CoSnO3 [R-3] / PBE / volume 11.7 Å³ per atom
BN [Fmm2] / r2SCAN+rVV10 / theoretical band gap 3.89 eV [measured: BN (hexagonal, P63/mmc): band gap = 5.97 eV (single crystal)]
CsLuS2 (11-20) surface [P63/mmc], film thickness 3.9 Å / HSE06@PBE / ionization potential 5.77 eV
Ga3InP4 [R3m], point defect Sb_P (site 2 of 4), 1 out of 16 / rSCAN (remark: doubtful: it includes the strain energy of another functional's geometry) / substitution energy 0.91 eV
SnGeO4 [P21/m] / PBEsol / mean distance from Ge to its 4 nearest neighbours 1.911 Å
β-TaNO [P21/c], (001) surface, 7.7 Å film / PBE0@PBE / ionization potential 7.95 eV
hexagonal La2O3 [P-3m1], neutral Cu interstitial, 30-atom cell / r2SCAN0 (remark: doubtful) / net spin moment of the cell 1 μB
CSnZr2 MAX phase, point defect B_C, 1 out of 8 / PBE / density of states within about 0.4 eV of the Fermi level 0.383 states/eV per atom
Sc2Ge2S5 [P-3m1], sheet, 2 layers / PBE / electron affinity 5.05 eV
C2GeSi4Sn [Pm] / PBE / mean distance from Ge to its 3 nearest neighbours 2.097 Å / mean distance from Sn to its 3 nearest neighbours 2.234 Å
Ge5N8Si [Pm], neutral point defect Cu_i, 28-atom host supercell, chemical potentials taken from the elemental phases / PBE+D3(BJ) (remark: doubtful: it includes the strain energy of another functional's geometry) / defect formation energy 2.73 eV
wurtzite AsIn (10-10) surface, film thickness 11.2 Å / PBEsol / electron affinity 4.30 eV [measured: AsIn (phase not stated): electron affinity = 4.9 eV (vacuum-cleaved surface)]
Co3NiSi4 [R3], neutral Ni vacancy, 32-atom cell, from the pure elements / MACE-MPA-0 (machine-learned potential) / defect formation energy 1.27 eV
AuCoZr4 [I422], neutral point defect Co_Au, 24-atom host supercell, chemical potentials taken from the elemental phases / PET-OMat-S (machine-learned potential) / defect formation energy 0.23 eV
GaVC2 [P63mc], (10-10) surface, 8.6 Å film / PBE / surface energy 1.61 J/m²
CdMg4Se5 [Cm], neutral point defect V_Se (site 1 of 5), 30-atom host supercell, chemical potentials taken from the elemental phases / PBE / defect formation energy 3.47 eV